First-principles data

formula & symmetry & theory & remark & heat of formation [eV/atom] \\
\hline
Y$_{2}$SnS$_{4}$ & C2/m & DFT (r2SCAN) & - & -1.81 \\
CsBa$_{2}$TlI$_{6}$ & R3 & DFT (r2SCAN) & - & -1.87 \\
La$_{2}$YTl$_{3}$S$_{3}$TeSe$_{2}$ & P1 & TM & - & -1.44 \\
LaNi2Ga2 & I4/mmm & DFT (LDA) & - & -0.55 \\
MnOsAl & P4/nmm & DFT (r2SCAN) & - & -0.09 \\
Au$_{3}$Ge & Pm-3m & vdW-DF3-opt2 & - & 0.08 \\
Rh$_{3}$PtAl$_{4}$ & P4/mmm & hybrid DFT (HSE06) & - & -1.28 \\
Be$_{2}$PbS$_{3}$ & P-3m1 & hybrid DFT (HSE06) & doubtful: it includes the strain energy of another functional's geometry & -0.43 \\
HfNbRu2N4 & P3m1 & DFT-PBEsol & doubtful: two programs disagree under PBEsol & -0.47 \\
MgCdSnS$_{3}$ & P3m1 & DFT (r2SCAN) & - & -0.89 \\
InGaBi2 & P3m1 & PET-OMAD-S (machine-learned potential) & - & 0.07 \\
Ti$_{2}$CrH$_{2}$ & I4/mmm & SevenNet-l3i5 (machine-learned potential) & - & -0.17 \\
V$_{3}$Mo$_{3}$Sb$_{2}$ & R32 & PET-OMat-S (machine-learned potential) & - & -0.11 \\
SnSTe & R-3m & r2SCAN+D3(BJ) & - & -0.27 \\
Nb$_{4}$Rh$_{4}$SbP$_{3}$ & P-43m & MACE-MPA-0 (machine-learned potential) & - & -0.34 \\
Hf$_{2}$CN$_{4}$ & P-3m1 & TPSS & - & -1.17 \\
AgRhCuSi & F-43m & RPA@r2SCAN & - & -0.06 \\
SrAlInSnO$_{6}$ & R3 & DFT (r2SCAN) & - & -2.43 \\
Mg$_{5}$Cd$_{3}$C$_{4}$ & P-43m & DFT (r2SCAN) & - & 0.44 \\
ZnCuSi & F-43m & DFT (LDA) & - & 0.08 \\
Ti$_{3}$MoGa$_{2}$ & P4/mmm & DFT (LDA) & doubtful: it includes the strain energy of another functional's geometry & -0.45 \\
MgLu$_{2}$O$_{4}$ & Cmce & optB88-vdW & doubtful: it includes the strain energy of another functional's geometry & -3.47 \\
Ge$_{2}$TeS$_{2}$Se & Cm & DFT (LDA) & - & -0.16 \\
In$_{2}$Al$_{2}$SeTe$_{3}$ & P3m1 & vdW-DF & - & -0.49 \\